With LC-ωPBE-D3(BJ)/SMD//B3LYP-D4 with no outer waters, we obtain for the aqueous conversion of [BiCl2(H2O)6]⁺ (dodecahedral, singlet) to [BiCl2(H2O)3]⁺ (square pyramidal, singlet) (balanced by liquid water) (remark: not checked against measurements) a standard free energy change ΔG° at 25 °C of -14.3 kJ mol⁻¹.